Crystal & Space group & Case & Functional & Average DOS within approximately ±0.4 eV of the Fermi level [states/eV per atom] \\
\hline
WP2 & Cmc21 & Se substituting for P (4-fold site), 1 in 24 & r2SCAN & 0.165 \\